Computed values

MgBeZnTe3 (P3m1), (11-20) surface, 10.6 Å film by DFT-PBEsol → electron affinity 3.53 eV